Simulation summary

1. gas-phase dissociative ionization e⁻ + SiMe(OH) → Si(OH)⁺ + CH3 + 2 e⁻: ωB97M-V//ωB97X-D3(BJ) (remark: not checked against measurements) thermodynamic threshold energy at 0 K 9.65 eV